Simulation summary

At the HSE03 level, the Zr-Ta-Rh compound ZrTa2Rh9 [P-3m1, #164] (under uniaxial strain of -2% in the [11-20] direction) shows a density of states within about 0.4 eV of the Fermi level of 0.451 states/eV per atom, an energy relative to the unstrained cell of 8.141 meV/atom and a uniaxial stress, positive in tension of -9.229 GPa. At the LDA level, Ta2C (tantalum carbide) [P-31m, #162] shows a density of states within about 0.4 eV of the Fermi level of 0.396 states/eV per atom.